Simulation summary

An O atom (of a hydroxyl; neighbours Ga at 1.86 Å (which has 4 O), Ga at 1.96 Å (5 O); H at 0.982 Å; 0.98 Å from the defect) at interstitial H (charge +1; as a hydroxyl; nearest metals Ga at 2.3 Å, Ga at 2.4 Å, Ga at 2.5 Å, Ga at 2.8 Å and Ga at 3.4 Å) in amorphous InGaO_x (In/Ga = 1/5) was studied in LAK with a full core hole on r2SCAN geometries (remark: such values missed their lab check; a learned potential made the glass; includes a lasting rearrangement of the glass), where its O K-edge NEXAFS onset shift referenced to the same atom without the defect equals 1.38 eV and its O K-edge XANES centroid shift (same atom, with defect minus without) equals 0.76 eV.
Within r2SCAN with a full core hole, an O atom (neighbours Ga at 1.95 Å (which has 4 O), Ga at 1.99 Å (4 O), Zn at 2.11 Å (5 O), In at 2.33 Å (5 O); 1.64 Å from the defect) at an O vacancy (charge +2; the missing O was bonded to 2 In, 1 Ga and 1 Zn; nearest metals Ga at 1.6 Å, Zn at 1.9 Å, In at 2.5 Å, In at 2.7 Å and In at 3.3 Å) in non-crystalline In–Ga–Zn oxide with [In]:[Ga]:[Zn] = 2:1:2 (remark: such values missed their lab check; a learned potential made the glass; includes a lasting rearrangement of the glass) is found to have an O K-edge NEXAFS onset shift referenced to the same atom without the defect of -0.98 eV and an O K-edge XANES centroid shift (same atom, with defect minus without) of 0.01 eV.
An O atom (of a hydroxyl; neighbours In at 2.07 Å (which has 5 O), In at 2.30 Å (6 O), In at 2.47 Å (6 O); H at 1.010 Å; 1.01 Å from the defect) at interstitial H (charge +1; as a hydroxyl; nearest metals In at 2.6 Å, Zn at 2.6 Å, In at 2.6 Å, In at 2.7 Å and In at 3.2 Å) in amorphous InZnO_x (In/Zn = 1/1) was studied in r2SCAN with a full core hole (remark: such values missed their lab check; a learned potential made the glass), where its O K-edge NEXAFS onset shift referenced to the same atom without the defect equals 1.94 eV and its O K-edge XANES centroid shift (same atom, with defect minus without) equals 1.34 eV.
Within LAK with a full core hole on r2SCAN geometries, an O atom (neighbours In at 2.03 Å (which has 5 O), In at 2.12 Å (5 O), In at 2.17 Å (5 O); 2.7 Å from the defect) at an O vacancy (charge 0; the missing O was bonded to 3 In; nearest metals In at 1.7 Å, In at 2.1 Å, In at 2.5 Å, In at 3.1 Å and In at 3.1 Å) in non-crystalline In–Ga–Zn oxide with [In]:[Ga]:[Zn] = 4:1:1 (remark: such values missed their lab check; a learned potential made the glass; it may ionize in a larger cell) is found to have an O K-edge NEXAFS onset shift referenced to the same atom without the defect of 0.00 eV and an O K-edge XANES centroid shift (same atom, with defect minus without) of -0.17 eV.
Within r2SCAN with a full core hole, the O atom (of those within 4 Å) whose 1s level changes most at an O vacancy (charge 0) in non-crystalline In–Ga–Zn oxide with [In]:[Ga]:[Zn] = 1:1:2 (remark: such values missed their lab check; a learned potential made the glass; some sites may ionize in a larger cell; some sites aren't minima in HSE06; some sites include a lasting rearrangement of the glass) is found to have an averaged shift in the absorption threshold energy of the O K edge relative to the same atom without the defect, 3 sites bonded to 1 In, 1 Ga and 1 Zn of 0.00 eV, an averaged shift in the absorption threshold energy of the O K edge relative to the same atom without the defect, 7 sites bonded to 1 In, 1 Ga and 2 Zn of -0.11 eV, an O K-edge onset shift relative to the same atom without the defect, averaged over the 3 sites bonded to 1 In and 3 Zn of -0.15 eV, a change in centroid energy of an atom's O K-edge absorption on introducing the defect, average of 32 sites of 0.00 eV, a shift in the centre of gravity of the O K-edge absorption with respect to the same atom in the absence of the defect, minimum across 32 sites of -0.38 eV and an O K-edge XANES centroid shift vs. the same atom without the defect (max of 32 sites) of 0.67 eV.
An O atom (of a hydroxyl; neighbours Ga at 1.88 Å (which has 4 O), Ga at 1.96 Å (6 O); H at 0.978 Å; 0.98 Å from the defect) at interstitial H (charge +1; as a hydroxyl; nearest metals Ga at 2.4 Å, Ga at 2.5 Å, Ga at 2.5 Å, Ga at 2.6 Å and Ga at 3.0 Å) in Ga2O3 (amorphous) was studied in r2SCAN with a full core hole (remark: such values missed their lab check; a learned potential made the glass), where its O K-edge NEXAFS onset shift referenced to the same atom without the defect equals 2.14 eV and its O K-edge XANES centroid shift (same atom, with defect minus without) equals 0.90 eV.
An O atom (neighbours In at 2.08 Å (which has 4 O), In at 2.20 Å (5 O), In at 2.22 Å (5 O), In at 2.23 Å (5 O); 2.3 Å from the defect) at an O vacancy (charge 0; the missing O was bonded to 3 In; nearest metals In at 1.7 Å, In at 1.9 Å, In at 2.3 Å, In at 3.1 Å and Ga at 3.3 Å) in non-crystalline In–Ga–Zn oxide with [In]:[Ga]:[Zn] = 2:1:1 was studied in r2SCAN with half a core hole (remark: such values missed their lab check; a learned potential made the glass), where its O K-edge NEXAFS onset shift referenced to the same atom without the defect equals -0.36 eV and its O K-edge XANES centroid shift (same atom, with defect minus without) equals -0.22 eV.
An O atom (neighbours Zn at 1.87 Å (which has 4 O), Zn at 1.97 Å (4 O), In at 2.03 Å (5 O); 3.18 Å from the defect) at an O vacancy (charge +2; the missing O was bonded to 2 In and 2 Zn; nearest metals In at 2.0 Å, In at 2.2 Å, Zn at 2.7 Å, Zn at 3.2 Å and Zn at 3.7 Å) in non-crystalline In–Ga–Zn oxide with [In]:[Ga]:[Zn] = 1:3:2 was studied in LAK with a full core hole on r2SCAN geometries (remark: such values missed their lab check; a learned potential made the glass), where its O K-edge NEXAFS onset shift referenced to the same atom without the defect equals -0.19 eV and its O K-edge XANES centroid shift (same atom, with defect minus without) equals 0.34 eV.
Within LAK with a full core hole on r2SCAN geometries, an O atom (neighbours In at 2.05 Å (which has 5 O), In at 2.08 Å (6 O), In at 2.12 Å (6 O); 3.73 Å from the defect) at an O vacancy (charge 0; the missing O was bonded to 2 In and 1 Ga; nearest metals Ga at 1.1 Å, In at 2.0 Å, In at 3.0 Å, Zn at 3.2 Å and In at 3.6 Å) in amorphous InGaZnO4 (cooled at 270 K/ps) (remark: such values missed their lab check; a learned potential made the glass; includes a lasting rearrangement of the glass) is found to have an O K-edge NEXAFS onset shift referenced to the same atom without the defect of -0.96 eV and an O K-edge XANES centroid shift (same atom, with defect minus without) of -0.02 eV.
An O atom (neighbours Ga at 1.82 Å (which has 4 O), In at 2.05 Å (5 O), In at 2.15 Å (6 O); 1.91 Å from the defect) at an O vacancy (charge +2; the missing O was bonded to 2 In, 1 Ga and 1 Zn; nearest metals In at 2.3 Å, In at 2.6 Å, Zn at 2.7 Å, Ga at 2.7 Å and In at 3.4 Å) in non-crystalline In–Ga–Zn oxide with [In]:[Ga]:[Zn] = 2:3:1 was studied in r2SCAN with a full core hole (remark: such values missed their lab check; a learned potential made the glass), where its O K-edge NEXAFS onset shift referenced to the same atom without the defect equals 0.44 eV and its O K-edge XANES centroid shift (same atom, with defect minus without) equals 0.16 eV.
Within r2SCAN with a full core hole, an O atom (of a hydroxyl; neighbours Zn at 1.93 Å (which has 5 O), In at 2.10 Å (6 O); H at 0.973 Å; 0.97 Å from the defect) at interstitial H (charge +1; as a hydroxyl; nearest metals Zn at 2.6 Å, Ga at 2.8 Å, In at 2.8 Å, In at 2.8 Å and Ga at 2.9 Å) in non-crystalline In–Ga–Zn oxide with [In]:[Ga]:[Zn] = 2:1:3 (remark: such values missed their lab check; a learned potential made the glass; includes a lasting rearrangement of the glass) is found to have an O K-edge NEXAFS onset shift referenced to the same atom without the defect of 1.03 eV and an O K-edge XANES centroid shift (same atom, with defect minus without) of 0.91 eV.
Within r2SCAN with half a core hole, an O atom (neighbours Zn at 2.01 Å (which has 4 O), Zn at 2.03 Å (5 O), In at 2.05 Å (4 O), In at 2.25 Å (4 O); 2.44 Å from the defect) at an O vacancy (charge 0; the missing O was bonded to 4 In; nearest metals In at 1.7 Å, In at 1.8 Å, In at 2.5 Å, Zn at 2.9 Å and In at 2.9 Å) in amorphous InZnO_x (In/Zn = 1/2) (remark: such values missed their lab check; a learned potential made the glass; includes a lasting rearrangement of the glass) is found to have an O K-edge NEXAFS onset shift referenced to the same atom without the defect of -0.37 eV and an O K-edge XANES centroid shift (same atom, with defect minus without) of -0.27 eV.